the reaction Al(C2H5)2* → Al(C2H5)* + C2H5* on Al-terminated RuAl(100) / optB88-vdW//rev-vdW-DF2 (remark: this method puts whole depositions too far uphill) / reaction energy relative to isolated adsorbed species, without coadsorbate interactions: 0.23 eV
OH-terminated amorphous SiO<sub>2</sub> (4.1 OH nm⁻²), reaction O-[C6H15Si]* + HfCp(NMe2)3 → O-Hf(C5H5)(NMe2)2* + [C6H15Si]NMe2 (HfCp(NMe2)3 = (cyclopentadienyl)tris(dimethylamido)hafnium) at a full inhibitor layer of butyl(dimethylamino)dimethylsilane (bound by SiMe2(nBu)(NMe2) + H* → SiC6H15* + C2H7N; 2.1 per nm²), less one molecule per cell,, in-plane cell area 1.45 nm² / HSE06-D3(BJ)//r2SCAN+rVV10 (remark: not checked against measurements; one patch of a glass that a learned potential made; the separated products may be too high; the slab has a lower form) / ΔE<sub>rxn</sub> (separated reactants → separated products): -0.51 eV
decomposition SiF<sub>2</sub>I<sub>2</sub>* → SiF<sub>2</sub>I* + I* over Si-terminated PtSi(011), indexed with b < a < c / rev-vdW-DF2 (remark: not checked against measurements) / reaction energy relative to isolated adsorbed species, without coadsorbate interactions: -1.52 eV
the reaction SiFI3* → SiI3* + F* on Si-terminated Mo3Si(110) / rev-vdW-DF2 (remark: not checked against measurements) / reaction energy relative to isolated adsorbed species, without coadsorbate interactions: -0.02 eV
formation of MoF<sub>3</sub>* and N* from MoNF<sub>3</sub>* on the Mo/N-terminated β-Mo<sub>2</sub>N(001) slab / r2SCAN+rVV10//rev-vdW-DF2 (remark: this method puts whole depositions too far uphill) / reaction energy relative to isolated adsorbed species, without coadsorbate interactions: 0.64 eV
COH* → CO* + H* on Ru(10-11) / optB88-vdW//rev-vdW-DF2 (remark: not checked against measurements) / reaction energy relative to isolated adsorbed species, without coadsorbate interactions: -0.60 eV
amorphous Al2O3 with 7.2 OH per nm², reaction O-H* + Mo(NtBu)2(NMe2)2 → O-Mo(NtBu)2(NMe2)* + HNMe2 (Mo(NtBu)2(NMe2)2 = bis(tert-butylimido)bis(dimethylamido)molybdenum), 2.22 nm² cell / ωB97M-V//r2SCAN+rVV10 (remark: not checked against measurements; one patch of a glass that a learned potential made; the path is probably at a poor site; the slab has a lower form) / adsorbed-product state energy with respect to the isolated reactants: -1.38 eV / ΔE<sub>rxn</sub> (separated reactants → separated products): -0.26 eV / energy cost of desorbing the volatile by-product: 1.12 eV
bond-breaking step that turns adsorbed HfHCl into adsorbed HfCl plus hydrogen adatom on Hf/N-terminated HfN(100) / RPBE//rev-vdW-DF2 (remark: this method puts whole depositions too far uphill; the program warned about an electronic state) / reaction energy relative to isolated adsorbed species, without coadsorbate interactions: 0.88 eV
reaction SiCl* → Cl* + Si* on Si-terminated hexagonal MoSi2(10-11) / optB88-vdW//rev-vdW-DF2 (remark: not checked against measurements) / reaction energy relative to isolated adsorbed species, without coadsorbate interactions: -0.21 eV
decomposition of the BN adsorbate to B and N adatoms on aluminum-terminated Al<sub>3</sub>Ta(110) / RPBE//rev-vdW-DF2 (remark: not checked against measurements) / reaction energy relative to isolated adsorbed species, without coadsorbate interactions: 1.56 eV
the reaction CH2OH* → HCHO* + H* on Si-terminated tetragonal WSi2(112) / optB88-vdW//rev-vdW-DF2 (remark: not checked against measurements) / reaction energy relative to isolated adsorbed species, without coadsorbate interactions: -0.76 eV
H-passivated Ge<sub>0.875</sub>Sn<sub>0.125</sub>(001)-2×1, except at the reaction site, pseudomorphic to Ge with −1.9% in-plane strain, reaction Cl* + H* → HCl(g) (recombinative desorption) at neighbouring atoms of two dimers in one row (Ge-Cl and Ge-H), in-plane supercell area 2.56 nm² / HSE06-D3(BJ)//r2SCAN+rVV10 (remark: not checked against measurements; one random arrangement of the alloy) / reaction energy to the separated products: 2.16 eV / reaction energy, final state = products on the surface before desorption: 1.97 eV / energy needed to release the adsorbed product into the gas phase: 0.19 eV
clean Ir(111) surface, reaction aniline → C6H6N* + H* (by C-H scission), in-plane cell area 1.02 nm² / optB88-vdW//r2SCAN+rVV10 (remark: not checked against measurements) / reaction energy from the separated reactants to the adsorbed products, with the surface annealed: -1.33 eV
a-Si<sub>3</sub>N<sub>4</sub> surface bearing 4.3 NH<sub>2</sub> groups and 4.3 NH groups per nm², reaction N-H* + Ru(cymene)(chd) → N-Ru(cymene)(chd·H)* (Ru(cymene)(chd) = (1,3-cyclohexadiene)(p-cymene)ruthenium) at a full inhibitor layer of acetic acid (bound by AcOH + NH2* → C2H3O2* + NH3; 4.3 per nm²), less one molecule per cell,, in-plane cell area 1.16 nm² / rev-vdW-DF2//r2SCAN+rVV10 (remark: not checked against measurements; a spectator ligand has slipped on or left its metal; its edge-sharing tetrahedra may be unusually reactive; one patch of a glass that a learned potential made; the slab has a lower form) / adsorbed-product state energy with respect to the isolated reactants: 0.51 eV
CHNH* → HCN* + H* on Mo(110) / r2SCAN+rVV10//rev-vdW-DF2 (remark: not checked against measurements) / reaction energy relative to isolated adsorbed species, without coadsorbate interactions: -0.73 eV
reaction BC* → B* + C* on Al/Co-terminated CoAl(110) / RPBE//rev-vdW-DF2 (remark: not checked against measurements) / reaction energy relative to isolated adsorbed species, without coadsorbate interactions: -0.52 eV